First-principles data

When a substitutional Au impurity at the Zn site (Au_Zn) in Se1 Zn1 (in its lowest form at each charge) is calculated with HSE (remark: a charge isn't stable at this strain; not checked against measurements), the formation energy shift for q = +1 at EF = EV under +2% in-plane biaxial strain on (001), energetically preferred orientation is -16 meV.